## monoclinic Al₂AsGa₂P₃ (space group Pm)
GFN1-xTB (tight binding) results
atomic volume: 22 Å3/atom

## rhombohedral PbSb₂Te₄ (space group R-3m), phosphorus atom occupying a tellurium lattice site (PTe) (3-fold site), on 1 of 16 sublattice sites
r²SCAN+rVV10 results
energy of substitution: 1.1 eV